Simulation summary

Crystal; Space group; Case; Theory; Remark; Computed bandgap energy [eV]
PdNiMn₂; P4/nmm; -; DFT-LDA; "not the ground state; doubtful: it relaxed to a cell whose proportions differ from the given one's by over 8%"; 0.00
CoTa; Pm-3m; -3% biaxial strain in the (001) plane, other dimensions held; HSE06 hybrid DFT; not the ground state; 0.00
Al₃Pd₂Hf₃; P-62m; -; LDA+SOC; -; 0.00
Cs2AuBi; Cmcm; +3% biaxial strain in the (100) plane; r2SCAN meta-GGA; -; 0.95
In₂ZnTa; P4/mmm; -; GGA-PBEsol; -; 0.00
Ge2Bi2Te5; Cm; -; MGGAC; -; 0.58
Zn₆Hg₂SeSTe₆; Cm; -; HLE16; -; 1.02
Rh₅Hf; Cmmm; -1% biaxial strain in the (001) plane; HSE06 hybrid DFT; -; 0.00